Computed values

| Crystal | Space group | Case | Functional | Computed band gap [eV] | lab value |
|---|---|---|---|---|---|
| MoPdPt | Cmmm | 1 + 1 superlattice | HSE03 | 0.0 | - |
| IrSiP | Pmn21, no. 31 | - | hybrid DFT (HSE06) | 0.5 | - |
| HfMn4Zn | F-43m, no. 216 | - | hybrid DFT (HSE06) | 0.0 | - |
| Cs2LuScTe4 | R-3m, no. 166 | 1 + 1 superlattice | DFT (LDA) | 0.9 | - |
| Ta4W2TiAl | P4/mmm, no. 123 | 2 + 2 superlattice | hybrid DFT (HSE06) | 0.0 | - |
| Sc4Mn4Si3Ge | Pm | - | HSEsol | 0.0 | - |
| In4SeS | Amm2, no. 38 | - | hybrid DFT (HSE06) | 0.0 | - |
| HgInGaS4 | P2 | 2 + 2 superlattice | DFT (PBEsol) | 1.3 | HgInGaS4 (phase not stated): band gap = 2.3 eV (hexagonal) |
| MgAl2Se4 | I-4, no. 82 | - | B3LYP | 4.1 | - |
| NbWB4 | R-3m, no. 166 | 2 + 2 superlattice | rSCAN | 0.0 | - |
| ZrCoGe | Pnma, no. 62 | - | hybrid DFT (HSE06) | 0.0 | - |
| Mg2Ag2AsP | P4mm, no. 99 | 3 + 3 superlattice | mTASK | 0.4 | - |
| Hf2CuPd | P4mm, no. 99 | 1 + 1 superlattice | hybrid DFT (HSE06) | 0.0 | - |
| NbVC2 | P4/mmm, no. 123 | 1 + 1 superlattice | DFT (PBEsol) | 0.0 | - |
| HfZrNi2Ge4 | P4mm | - | DFT (r2SCAN) | 0.0 | - |
| MgPb2SnSe2S2 | P21/m, no. 11 | 2 + 2 superlattice | HSE12 | 1.0 | - |
| InGaAs2 | P3m1, no. 156 | 1 + 1 superlattice | DFT (PBEsol) | 0.0 | Ga0.5In0.5As (alloy, F-43m): band gap = 0.75 eV |
| ZrO2 | Pnma, no. 62 | - | hybrid DFT (HSE06) | 5.8 | ZrO2 (phase not stated): band gap = 5.68 eV |
| orthorhombic SiS2 | Ibam | - | r2SCAN+D3(BJ) | 3.1 | - |
| Nb3Ti2Mo2 | R-3m | - | WC | 0.0 | - |
| Sr2AuBi | Fm-3m | - | mBJ | 0.7 | - |
| Gd4BiSbO4 | Pmmn | 2 + 2 superlattice | SOGGA | 0.0 | - |
| MnB | I41/amd, no. 141 | - | hybrid DFT (HSE06) | 0.0 | MnB (Pnma): band gap = 0 eV (a metal, no gap) |
| Ti2Co2SiGe | Pmc21, no. 26 | 4 + 4 superlattice | HSEsol | 0.0 | - |